Calculated properties

At the r²SCAN level, Co8 Ge1 (space group I4/mmm) shows a formation energy of -0.01 eV/atom.

At the SevenNet-0 (machine-learned potential) level, Hf1 Si8 Ta2 Ti1 (space group P2) shows a formation energy of -0.52 eV/atom.